First-principles data

Formula	Case	Functional	Remark	Formation energy of the added O (relative to O2 at 0 K, uncorrected) [eV]
shorted metal-ferroelectric-metal structure of Pca2_1 Hf0.5Zr0.5O2(111) with Ru(0001) as top and bottom electrodes	6 cation planes thick, ordered alloy, hcp Ru strained to fit the film, abrupt single-domain model, polarization counted from cubic fluorite, polarized from bottom to top, with one added O atom just above cation plane 1 from the bottom (by its place in the cubic fluorite), one per 45 Å², neutral cell	RPBE on r2SCAN+rVV10 geometries	not checked against measurements; the defect is spread over several sites	-1.19